First-principles data

compound & symmetry & case & method & longest Se–X distance (X = first-shell neighbor) [Å] & average lateral strain [%] \\
\hline
PbSnSSe & Pmm2 & -4.5% uniaxial strain along [001] & DFT (PBEsol) & 2.974 & 1.317 \\